First-principles data

| Formula | Symmetry | System | Theory | Remark | Result |
|---|---|---|---|---|---|
| tetragonal NiCu₂Al | P4/mmm | - | DFT-PBEsol | - | bulk modulus K 170 GPa |
| rhombohedral AgTaO₃ | R3̄c | - | DD-r2SCANH | - | calculated band gap 3.28 eV |
| tetragonal TiCr₃Al₂ | P4/mmm | - | DFT-PBEsol | without LO-TO splitting | maximum zone-center phonon frequency (no LO-TO splitting) 328 cm⁻¹ |
| monoclinic InGa₃P₃Sb | Pm | - | BEEF-vdW | - | E_form -0.23 eV/atom |
| orthorhombic IrAl₅ | Pmmm | - | r2SCAN+SOC | - | near-Fermi-level density of states (DOS, window half-width ≈ 0.2 eV) 0.361 states/eV per atom |
| cubic NbNi₅ | F4̄3m | at 4 GPa | r2SCAN+rVV10 | - | near-Fermi-level density of states (DOS, window half-width ≈ 0.2 eV) 0.705 states/eV per atom |
| tetragonal In₂GaP₂Sb | I4̄m2 | - | DFT-PBEsol | without LO-TO splitting | maximum zone-center phonon frequency (no LO-TO splitting) 309 cm⁻¹ |
| tetragonal Ag₈Al | I4/mmm | - | SevenNet-l3i5 (machine-learned potential) | - | C44 25.80 GPa; Poisson's ratio from the Hill-averaged bulk and shear moduli 0.402; polycrystalline longitudinal sound velocity 3.562 km s⁻¹; v_t (polycrystal) 1.440 km s⁻¹; θ_D from the mean sound velocity 186.4 K |
| monoclinic P₄O₂S₂TeSe | Cm | - | HSE06+D3(BJ) | - | calculated band gap 1.05 eV |
| delafossite PdCoO2 | R-3m | +0.75% uniaxial strain along [1-100] | DFT-PBEsol | - | atomic volume 10.1 A^3/atom |
| monoclinic Mg₂Zn₂Se₃Te | Cm | - | DFT-PBEsol | - | m_e* 0.43 m_e |
| BaVN3 | Cmcm | at 4 GPa | DFT-PBEsol | - | wavenumber of the lowest-lying optical phonon at the Brillouin zone centre (negative if imaginary) -383.0 cm⁻¹ |
| orthorhombic Ir₂RhPt | Pmm2 | - | r2SCAN+SOC | - | calculated band gap 0.00 eV |
| cubic Ag₃SbO₄ | P4̄3n | +1% uniaxial strain along [110] | DFT-r2SCAN | - | crystal density 6.854 g/cc; average nearest-neighbor distance 2.069 Å; shortest Sb nearest-neighbour distance 1.896 Å; maximum distance from Sb to its first-shell neighbors 1.899 Å; average Poisson strain -0.450 % |
| fluorite-type PtAl₂ | - | +2.4% uniaxial strain along [111] | DFT-HSE06 | - | wavenumber of the lowest-lying optical phonon at the Brillouin zone centre (negative if imaginary) 222.4 cm⁻¹ |
| triclinic Al₃GaO₄ | P1 | +2.4% uniaxial strain along [001] | DFT-PBEsol | - | wavenumber of the lowest-lying optical phonon at the Brillouin zone centre (negative if imaginary) 145.8 cm⁻¹; average electronic part of the relative permittivity 4.319; zero-frequency electronic refractive index (directional average) 2.078 |